Computed values

According to a photodiode's simulation (drift-diffusion, with HSE06's gap and AMSET on r2SCAN's bands), Pb2O(SeO4) (C2/m) has a bandwidth-efficiency product of 0.00 GHz and a QE (λ = 470 nm) of 0.00 %.